Simulation summary

(11-20)-oriented hexagonal Al3Co surface (space group P6_3/mmc, no. 194), no spin by DFT (r2SCAN) => E_vac − EF 4.6 eV
tetragonal MnMg4Te5 (space group I-4, no. 82) by r²SCAN+rVV10 => energy of the next band above the CBM at the same k-point, relative to the CBM 0.19 eV, minimum splitting between the top two valence bands near the VBM 0.00 eV, mh* along the lightest direction 0.94 m0, effective hole mass mh* along the direction of largest mass 0.95 m0, depth of the highest opposite-spin valence state below the valence band maximum 0.60 eV, VB1–VB2 splitting at the VBM 0.00 eV
trigonal Cd3AgCa2As4 (space group P-3m1, no. 164) by DFT (r2SCAN) => calculated bandgap energy 0.0 eV
triclinic Hf6BaCsN9 (space group P1, no. 1) by DFT (r2SCAN) => calculated bandgap energy 1.9 eV